| crystal | symmetry | method | remark | formation energy referenced to the C2/m phases of HfZr₂S₆ and HfTi₂S₆ [meV atom⁻¹] |
|---|---|---|---|---|
| HfZrTiS6 | Cm | HSE06+D3(BJ) | doubtful: the cell and its end members may not have kept one structure | 9.935 |